Calculated properties

Li<sub>3</sub>GdI<sub>2</sub>Br<sub>4</sub> (C2) / r2SCAN+rVV10 / m(Gd): 6.97 μB
Mn<sub>2</sub>Co<sub>2</sub>Ir<sub>2</sub>AlSi (P-4m2) / r²SCAN / bare intraband plasma frequency ħω_p: 3.28 eV / lowest plasmon energy ħω_pl: 20.07 eV / solar absorptance at zero transmittance: 53 % / daylight transmittance of a 10 nm film: 26 % / energy width ΔE of the hyperbolic window: 0.00 eV / average interband ε₂ between 800 and 2500 nm: 18
Y3Te2Se2 (C2/m) / r2SCAN+rVV10 / volume-normalised absorption cross-section of a small spherical particle in water over 400–700 nm: 6.2 μm²/μm³ / volume-normalised absorption cross-section of a small spherical particle in water over 700–1350 nm: 14 μm²/μm³
Cr<sub>3</sub>Rh<sub>4</sub>Ga (I4/mmm) / r²SCAN / EFG tensor eigenvalue V<sub>zz</sub> for Rh: 3.38 ×10²¹ V/m² / EFG asymmetry parameter η at the Rh site: 0.31 / EFG tensor eigenvalue V<sub>zz</sub> for Ga: -0.49 ×10²¹ V/m² / EFG asymmetry parameter η at the Ga site: 0.00 / unsigned quadrupole coupling constant (QCC) of Ga: 2.04 MHz / highest NQR transition frequency for Ga: 1.02 MHz
NbCoZn2 (F-43m) / r²SCAN (remark: metallic, and in good metals electrons carry most of the heat) / bulk modulus divided by modulus of rigidity: 2.83 / longitudinal sound velocity v<sub>L</sub>: 5.11 km/s / shear sound velocity: 2.50 km/s / Debye-averaged speed of sound: 2.81 km/s / Debye characteristic temperature: 350 K / lower limit of lattice thermal conductivity: 0.99 W/(m·K)
C<sub>4</sub>H<sub>7</sub>N<sub>3</sub>O<sub>5</sub>S (Cc) / HSE06 / calculated E<sub>gap</sub>: 4.80 eV
KCdCrCl<sub>6</sub> (P-31c) / r2SCAN+U+rVV10 / energy offset ΔE to the next same-spin valence band: 0.00 eV
Ag<sub>3</sub>AuIn<sub>3</sub>O<sub>8</sub> (P-1) / r2SCAN shifted to the HSE06 gap / long-wavelength refractive index: 2.39 / ion-clamped dielectric constant: 5.72 / refractive index at a wavelength of 589 nm: 2.29 / long-wavelength refractive-index anisotropy: 0.329 / refractive-index anisotropy at 589 nm: 0.361 / direct-transition absorption onset at α = 1 × 10⁴ cm⁻¹: 1.46 eV
La<sub>7</sub>GaBi<sub>2</sub>N<sub>2</sub> (I4/mmm) / r2SCAN+rVV10 / occupation n_4p per Ga atom: 2.2 / band center ε_4p − E<sub>F</sub> of occupied Ga states: -1.22 eV / occupation n_6s per Bi atom: 1.6 / band center ε_6s − E<sub>F</sub> of occupied Bi states: -11.00 eV / occupation n_6p per Bi atom: 3.7 / band center ε_6p − E<sub>F</sub> of occupied Bi states: -2.59 eV
NaBr<sub>7</sub> (P-1) / HSE06 / calculated minimum vertical gap between the valence and conduction bands: 2.77 eV / calculated band gap with SOC: 2.43 eV
Ba2HfSe3S (Immm) / HSE06 / calculated minimum vertical gap between the valence and conduction bands: 1.40 eV / calculated band gap with SOC: 1.24 eV / calculated smallest direct gap including spin–orbit coupling (SOC): 1.24 eV
BaMg<sub>2</sub>ZnIn (I4mm) / r²SCAN / occupation n_5p per Ba atom: 6.0 / band center ε_5p − E<sub>F</sub> of occupied Ba states: -13.71 eV / occupation n_3d per Zn atom: 10 / band center ε_3d − E<sub>F</sub> of occupied Zn states: -7.18 eV / occupation n_5s per In atom: 1.7 / band center ε_5s − E<sub>F</sub> of occupied In states: -5.28 eV
ZnScVO<sub>4</sub> (C2/m) / r2SCAN+U / energy above the ground-state hull: 30 meV per atom / density ρ: 4.76 g cm⁻³
Ti<sub>2</sub>Ru<sub>4</sub>Ga<sub>3</sub> (P-3m1) / r²SCAN / DOS at the Fermi level: 0.24 per eV per atom
C<sub>8</sub>H<sub>6</sub>Cl<sub>4</sub>CuN<sub>4</sub> (P2<sub>1</sub>/c) / r2SCAN+rVV10 / magnetic moment: 0.00 μB/atom
Ca<sub>3</sub>Rh<sub>7</sub>Ga<sub>2</sub> (R-3m) / r²SCAN / occupation n_4d per Rh atom: 8.5 / band center ε_4d − E<sub>F</sub> of occupied Rh states: -2.29 eV / occupation n_4s per Ga atom: 1.2 / band center ε_4s − E<sub>F</sub> of occupied Ga states: -6.93 eV / occupation n_4p per Ga atom: 2.1 / band center ε_4p − E<sub>F</sub> of occupied Ga states: -3.45 eV
Mg<sub>2</sub>PdCu (P4/mmm) / r²SCAN / DOS at the Fermi level: 0.34 per eV per atom
Ca<sub>6</sub>Zn<sub>5</sub>Al (Cmmm) / r²SCAN / resistivity–mean free path product along the worst axis: 15.7 ×10⁻¹⁶ Ω m²
Y3PtSn2 (Pnma) / r²SCAN / average atomic basin volume of yttrium from Bader analysis: 17.9 Å^3 / average atomic basin volume of platinum from Bader analysis: 29.5 Å^3 / average atomic basin volume of tin from Bader analysis: 37.5 Å^3
SrCdSbBr (R-3m) / r2SCAN+rVV10 / energy above the ground-state hull: 25 meV per atom / atomisation energy per atom: 3.17 eV/atom / density ρ: 5.25 g cm⁻³ / ΔH<sub>f</sub> (incl. SOC): -1.280 eV/atom
LiSr<sub>2</sub>Ge<sub>3</sub> (Pnnm) / r²SCAN / occupation n_4s per Ge atom: 1.5 / band center ε_4s − E<sub>F</sub> of occupied Ge states: -8.25 eV / occupation n_4p per Ge atom: 3.4 / band center ε_4p − E<sub>F</sub> of occupied Ge states: -2.18 eV
LaCrGeO<sub>5</sub> (Pbam) / r2SCAN+U shifted to the HSE06 gap / long-wavelength refractive index: 1.99 / ion-clamped dielectric constant: 3.97 / refractive index at a wavelength of 589 nm: 2.03 / long-wavelength refractive-index anisotropy: 0.055 / refractive-index anisotropy at 589 nm: 0.060 / Abbe coefficient: 41
CaYPt<sub>2</sub>Ga<sub>4</sub> (Amm2) / r²SCAN / plasma frequency ω<sub>p</sub>: 4.66 eV / RMS Fermi velocity: 6.10 ×10⁵ m/s / ρ<sub>0λ</sub> product: 15.0 ×10⁻¹⁶ Ω m² / minimum plasma frequency: 3.97 eV / maximum plasma frequency: 5.55 eV / product of resistivity and electron mean free path along the most favourable axis: 10.7 ×10⁻¹⁶ Ω m²
C<sub>12</sub>H<sub>17</sub>ClO<sub>3</sub> (P-1) / r2SCAN+rVV10 / EFG tensor eigenvalue V<sub>zz</sub> for Cl: 33.0 ×10²¹ V/m² / EFG asymmetry parameter η at the Cl site: 0.04 / unsigned quadrupole coupling constant (QCC) of Cl: 65.2 MHz / highest NQR transition frequency for Cl: 32.6 MHz